crystal, symmetry, system, functional, full width at half maximum of the defect emission at 300 K [eV], Huang-Rhys factor of the defect
Sr12Al14O33, I-4, Fe on Al's site, "the study of a defect (r²SCAN, along one configuration coordinate)", 0.86, 26.7
monoclinic PaLi3S4, P2/c, Pa-site Lu, "the study of a defect (r²SCAN, along one configuration coordinate)", 0.46, 20.7